crystal & symmetry & case & theory & remark & result \\
\hline
clean (110) surface of RuAl & - & B atom (bonded to 4 H and B) of intact adsorbed B2H6, adsorption density 1.00 nm⁻² & r2SCAN ΔSCF on r2SCAN+rVV10 geometries & not checked against measurements; at best metastable, as a reacted form is lower; a charge-transfer final state, so the main line may lie higher & B 1s core-level shift relative to B bonded to 4 H and one B in gas-phase B2H6 after adding the work function of the adsorbate-free surface -2.53 eV; core-hole relaxation part of the work-function-corrected ΔE_B(B 1s) w.r.t. B attached to 4 H and B in gas-phase B2H6 (adsorbate-free surface's φ added) -2.98 eV \\
monoclinic (P21/c) ZrO2 with Sc on 12.5% of the cation sites and F on 6.25% of the anion sites & - & stress-free, one quasi-random Zr28Sc4O60F4 cell & DFT (PBEsol) & - & average clamped static dielectric constant 19.5; minimum principal value of the static relative permittivity tensor at fixed strain 16.6; intermediate principal static dielectric constant (strain-clamped) 20.5; largest principal low-frequency dielectric constant, clamped (fixed strain) 21.3 \\
Ir(CH2CHCH2)(CO)2 on the mixed aluminum/iridium-terminated IrAl (110) surface & - & - & optB88-vdW//rev-vdW-DF2 & the same calculation in rev-vdW-DF2 missed its lab check & formation energy ΔE_f with respect to solid iridium and gaseous CH4, H2O and H2 4.50 eV \\
gas-phase reaction HfCp2(OMe)2 → HfCp2(OMe) + OMe & - & - & a collision-limit estimate on CCSD(T)//PBE0-D3(BJ) & not checked against measurements & log10 of the upper-bound first-order rate constant (s⁻¹) in the high-pressure limit at 200 °C -28.1; log10 of the upper-bound first-order rate constant (s⁻¹) in the high-pressure limit at 300 °C -19.9; log10 of the upper-bound first-order rate constant (s⁻¹) in the high-pressure limit at 400 °C -14.1 \\
InGaZnO4 & P2/m & N on O's site next to interstitial H, Ga and Zn ordered in rows, charge 0, on the O site with 2 Ga at 1.90 Å and 2 Zn at 1.99 to 2.34 Å, atom: N with 1 H at 1.02 Å, 2 Ga at 1.92 Å and 1 Zn at 2.01 Å, part of the defect & PBEsol ΔSCF on r2SCAN geometries & such values missed their lab check & N 1s binding energy minus that of nitrogen substituting for oxygen in charge state -1 1.48 eV \\
Cl–Si(100)(2×1) with one Si–Cl bond per dimer atom & - & N atom (in C2H6N; bonded to 2 C, and to Si of the surface; N-C 1.48 to 1.49 Å, N-surface Si 1.82 Å) of reacted Sn(NMe2)4 (split into C4H12Cl2N2Sn (with Cl2 from the slab, with no bond to the surface) and 2 × C2H6N (on Si)), adsorption density 0.85 nm⁻² & r2SCAN ΔSCF on r2SCAN+rVV10 geometries & not checked against measurements; other products may be lower & N 1s core-level shift relative to N bonded to 2 C and Sn in gas-phase Sn(NMe2)4 0.73 eV; N 1s core-level shift in the initial-state approximation, referenced to N bonded to 2 C and Sn in gaseous tetrakis(dimethylamino)tin 2.43 eV; final-state (screening) part of the N 1s shift (relative to N bonded to 2 C and Sn in gaseous Sn(NMe2)4) -1.70 eV \\
single NbOCl2 sheet adopting the NbOI2 crystal structure & - & with -4% biaxial strain applied, after relaxing an initially polar structure & DFT (PBEsol) & not checked against measurements; it has no polar well & lattice constant along the metal-oxygen chain axis 3.714 Å; lattice constant along the halogen-bridged axis 6.384 Å; thickness between the outermost atomic planes 3.91 Å; metal dimerization (long minus short metal-metal distance across the halogen bridges) 0.663 Å; 2D stress along the metal-oxygen chain axis (positive if tensile) -6.63 N/m; 2D stress along the halogen-bridged axis (positive if tensile) -2.95 N/m \\
the reaction N2* → 2 N* on Al3Ti(110) & - & - & non-spin-polarized r2SCAN+rVV10//rev-vdW-DF2 & the same calculation in rev-vdW-DF2 missed its lab check; these minima needn't be the lowest & activation barrier of the forward step, referenced to the local minimum just before the saddle point 0.322 eV; reverse activation energy relative to the adjacent product-side local minimum 2.326 eV \\
cubic Zn6Mo & Fm-3m, No. 225 & - & optB88-vdW//rev-vdW-DF2 & not checked against measurements & E_form -0.05 eV/atom \\
dissociation of adsorbed NbH3 into NbH2* and H* on Si-terminated NbSi2(10-12) & - & - & harmonic transition-state theory on r2SCAN+rVV10//rev-vdW-DF2 & the same calculation in rev-vdW-DF2 missed its lab check on barriers; the surface itself rearranges; no saddle, and the path may rise further & log10 of the rate constant of the forward reaction in s⁻¹ at 200 °C 12.0; log10 of the rate constant of the forward reaction in s⁻¹ at 300 °C 12.2; log10 of the rate constant of the forward reaction in s⁻¹ at 400 °C 12.3; base-10 logarithm of the per-site reverse rate constant in s⁻¹ at 300 °C and unit coverages 8.7 \\
scission of surface-bound Mo(C2H5)I3 into surface-bound MoI3 and C2H5 on Mo(110) & - & - & optB88-vdW//rev-vdW-DF2 & this method puts whole depositions too far uphill; a bond is so stretched that an adsorbate may be little more than its pieces & reaction energy with each species adsorbed separately -0.37 eV \\
isolated neutral He–Cd atom pair & - & lowest-energy state found, with respect to the isolated atoms & scalar-relativistic MP2 & not checked against measurements & interatomic potential energy U(r) at r = 1.3 Å 6.947 eV; interatomic potential energy U(r) at r = 1.4 Å 4.948 eV; interatomic potential energy U(r) at r = 1.5 Å 3.601 eV; interatomic potential energy U(r) at r = 1.6 Å 2.669 eV; interatomic potential energy U(r) at r = 1.8 Å 1.521 eV; interatomic potential energy U(r) at r = 2 Å 0.887 eV \\
o-HfO2 & Pca2_1, No. 29 & H interstitial, charge 0, spin 1/2, about C1 symmetry, nucleus: Hf with 7 O at 2.04 to 2.32 Å and 1 H at 2.30 Å, 2.3 Å from the atom with the most spin & r2SCAN on HSE06 geometries & this charge is never the stable one; the electron may be partly the host's own & Voronoi spin population of the atom 0.077 electrons \\
AlMe3 adsorbed on bare WC(0001), ending in W & - & coverage 1.14 per nm², intact & r2SCAN+rVV10 & at best metastable, as a reacted form is lower in r2SCAN+rVV10 & shortest Al_ads–W_surf bond distance 2.72 Å; shortest C_ads–W_surf bond distance 2.60 Å; shortest H_ads–W_surf bond distance 2.23 Å; largest adsorption-induced change in Al-C bond length 0.047 Å; largest adsorption-induced change in C-H bond length 0.021 Å \\
hexagonal GaN & P6_3mc, No. 186 & Mn on Ga's site at the threading mixed (a+c) dislocation, b = 1/3⟨11-23⟩, line direction [0001], slip plane (1-100), lowest-energy core found, one defect every 10.4 Å along the line & HSE06 on r2SCAN geometries & not checked against measurements & equilibrium charge state q at the dislocation core for E_F = E_VBM + E_g/2 0.00 e; stable q (bulk site, E_F − E_V = E_g/2) 0.00 e; ε(+2/0) − E_VBM,bulk at the core 1.09 eV; ε(0/-1) − E_VBM,bulk at the core 2.08 eV; charge transition level ε(+2/+1) in the bulk, relative to the VBM 0.45 eV; charge transition level ε(+1/0) in the bulk, relative to the VBM 0.85 eV \\
clean Cu(111) & - & reaction Hf(OtBu)4 → C16H35HfO4* + H* (by C-H scission; Hf(OtBu)4 = tetrakis(tert-butoxo)hafnium) at a full inhibitor layer of ethanol (bound by EtOH → C2H5O* + ½ H2; 4.7 per nm²), less one molecule per cell,, A = 1.48 nm², P = 10 Pa & transition-state theory on rev-vdW-DF2//r2SCAN+rVV10 & not checked against measurements; assumes that the H is carried off; the inhibitors move aside, over an unknown barrier; with estimated vibrations & log10(r_net / s⁻¹) per site at 150 °C, competing reactions neglected -15.3; log10(r_net / s⁻¹) per site at 250 °C, competing reactions neglected -13.4; log10(r_net / s⁻¹) per site at 350 °C, competing reactions neglected -12.1 \\
SiO2(101)-supported Ir_3 (α-cristobalite phase, 2.4 –OSiMe3 and 2.4 –OH per nm² of surface) & - & non-reacted adsorption configuration & rev-vdW-DF2 & the same calculation in r2SCAN+rVV10 missed its lab check; may include a change of the surface itself; an atom lies within the surface; rests on an intact structure that is metastable against reacting with the surface & energy of the heaped or upright form less the flat-lying form 0.21 eV \\
a-InGaZnO (In:Ga:Zn = 1:2:1) & - & O atom (bonded to 3 Ga; 3.99 Å from the defect) at interstitial H (charge +1; as a hydroxyl; nearest metals Ga at 2.5 Å, In at 2.7 Å, Zn at 2.7 Å, In at 2.9 Å and Ga at 2.9 Å) & DFT (r2SCAN) & not checked against measurements; a learned potential made the glass; without the cell's charged background, about 0.2 eV higher per unit of positive charge; with the core hole its sign may differ & initial-state O 1s binding energy relative to the average for oxygen in the defect-free film 0.78 eV; initial-state O 1s core-level binding energy shift relative to the same atom in the defect-free structure -0.04 eV \\
an O vacancy with added N near the interface of amorphous Al2O3 on amorphous In3GaZn2O8 & - & 0.6 Å into the amorphous In3GaZn2O8 from interface 2 & TASK & one site in one model; a metastable level in HSE06; the glass itself may hold the carrier; includes a wider rearrangement of the stack; the same calculation in HSE06 missed its lab check & +2/+1 trap level above the valence band edge of amorphous In3GaZn2O8 0.33 eV \\
a rearranged form of fluorinated wurtzite ZnO(10-10), with F, after replacing 4.5 O per nm² by 2 F each & - & 1.34 nm² cell & rev-vdW-DF2//r2SCAN+rVV10 & a rebuilt layer, which a real surface needn't reach & surface-modification-induced change in vacuum level relative to the electrostatic potential at the slab center -0.14 eV \\
In-Zn-O in the amorphous phase (In:Zn at. ratio 2:1) & - & In atom (bonded to 5 O and 1 H; to 5 O without the defect; 2.09 Å from the defect) at interstitial H (charge -1; as H on metal; nearest metals In at 1.9 Å, In at 2.1 Å, In at 3.6 Å, In at 3.7 Å and In at 3.8 Å) & DFT (r2SCAN) & not checked against measurements; a learned potential made the glass; usually not the lowest form at this charge; without the cell's charged background, about 0.2 eV higher per unit of positive charge; with the core hole its sign may differ & initial-state In 1s binding energy relative to the average for indium in the defect-free film 0.15 eV; initial-state In 1s core-level binding energy shift relative to the same atom in the defect-free structure -0.15 eV \\
dissociation of gaseous RhF(CO)3 into RhF(CO)2 and CO & - & - & r2SCAN-D4//ωB97X-D3(BJ) & not checked against measurements & BDE at 0 K 1.33 eV \\
IrSi & Pnma & free-standing 0.47 nm diameter [010] nanowire, 4 atoms per repeat, as Ir2Si2 & PBEsol on rescaled r2SCAN geometries & this method missed its lab check on elements' work functions & work function Φ 4.20 eV \\
the gas-phase dissociative ionization e⁻ + Ti(allyl)Cl3 → Ti(allyl)Cl2 + Cl⁺ + 2 e⁻ & - & - & B2GP-PLYP-D3(BJ)//ωB97X-D3(BJ) & not checked against measurements & 0 K thermochemical threshold energy 16.60 eV \\